{"formula": "wurtzite GaN", "case": "gallium-site rhenium, charge +1, spin 1/2, about Cs symmetry, nucleus: Ga with 4 N at 1.94 to 1.97 Å, 3.34 Å from the atom with the most spin", "xc": "HSE06", "CQ(⁶⁹Ga) [MHz]": -4.07, "quadrupolar asymmetry parameter ηQ": 0.88, "∫(ρ↑ − ρ↓) dV over the atom's Voronoi cell [electrons]": 0.002, "integrated d spin density inside the atomic PAW sphere [electrons]": 0.001}